Pd₁₂CuAl₃ [P4/mmm] by r2SCAN → Pd-4d N(EF) per eV per Pd atom 0.86, Cu-3d N(EF) per eV per Cu atom 0.33, Al-3p N(EF) per eV per Al atom 0.15
rock-salt GdSb by r²SCAN+rVV10 → Gd-5d N(EF) per eV per Gd atom 0.12, Gd-4f N(EF) per eV per Gd atom 0.018, Sb-5s N(EF) per eV per Sb atom 0.00, Sb-5p N(EF) per eV per Sb atom 0.089
Hf₂CBi₂ [R3̄m] by r²SCAN+rVV10 → Hf-5d N(EF) per eV per Hf atom 0.41, C-2p N(EF) per eV per C atom 0.064, Bi-6s N(EF) per eV per Bi atom 0.019, Bi-6p N(EF) per eV per Bi atom 0.30
NiCu₆Au [P4/mmm] by r2SCAN → Ni-3d N(EF) per eV per Ni atom 0.47, Cu-3d N(EF) per eV per Cu atom 0.092, Au-5d N(EF) per eV per Au atom 0.045
V₄Mn₃Rh [P4/mmm] by r2SCAN → V-3d N(EF) per eV per V atom 0.86, Mn-3d N(EF) per eV per Mn atom 0.37, Rh-4d N(EF) per eV per Rh atom 1.13
InGaBi [I4mm] by r²SCAN+rVV10 → In-5s N(EF) per eV per In atom 0.13, In-5p N(EF) per eV per In atom 0.29, Ga-4s N(EF) per eV per Ga atom 0.11, Ga-4p N(EF) per eV per Ga atom 0.29, Bi-6s N(EF) per eV per Bi atom 0.045, Bi-6p N(EF) per eV per Bi atom 0.55
Sc3IrIn2 [Cmmm] by r2SCAN → Sc-3d N(EF) per eV per Sc atom 0.57, Ir-5d N(EF) per eV per Ir atom 0.45, In-5s N(EF) per eV per In atom 0.034, In-5p N(EF) per eV per In atom 0.26
CaCoNiB₂ [I4̄m2] by r2SCAN → Ca-3d N(EF) per eV per Ca atom 0.27, Co-3d N(EF) per eV per Co atom 0.51, Ni-3d N(EF) per eV per Ni atom 0.19, B-2p N(EF) per eV per B atom 0.25
Zn3In4 [P6/mmm] by r2SCAN → Zn-3d N(EF) per eV per Zn atom 0.007, In-5s N(EF) per eV per In atom 0.12, In-5p N(EF) per eV per In atom 0.33
Cu₃Zn₅ [Cmmm] by r2SCAN → Cu-3d N(EF) per eV per Cu atom 0.056, Zn-3d N(EF) per eV per Zn atom 0.005
Sr₃Tl₅ [Cmcm] by r2SCAN → Sr-4d N(EF) per eV per Sr atom 0.41, Tl-6s N(EF) per eV per Tl atom 0.043, Tl-6p N(EF) per eV per Tl atom 0.47
Sr₂LaMn₂O₇ [I4mm] by r²SCAN+U → Sr-4d N(EF) per eV per Sr atom 0.002, La-5d N(EF) per eV per La atom 0.010, La-4f N(EF) per eV per La atom 0.003, Mn-3d N(EF) per eV per Mn atom 0.25, O-2p N(EF) per eV per O atom 0.050
Bi3ScO7 [C2221] by r2SCAN → Bi-6s N(EF) per eV per Bi atom 0.056, Bi-6p N(EF) per eV per Bi atom 0.014, Sc-3d N(EF) per eV per Sc atom 0.031, O-2p N(EF) per eV per O atom 0.065
Zr₂Co₄P₃ [P6̄2m] by r2SCAN → Zr-4d N(EF) per eV per Zr atom 0.26, Co-3d N(EF) per eV per Co atom 0.57, P-3p N(EF) per eV per P atom 0.13
Sc₃Co₂Ru [P4/mmm] by r2SCAN → Sc-3d N(EF) per eV per Sc atom 0.36, Co-3d N(EF) per eV per Co atom 0.24, Ru-4d N(EF) per eV per Ru atom 0.24
La2Co7 [P63/mmc] by r2SCAN → La-5d N(EF) per eV per La atom 0.39, La-4f N(EF) per eV per La atom 0.098, Co-3d N(EF) per eV per Co atom 1.01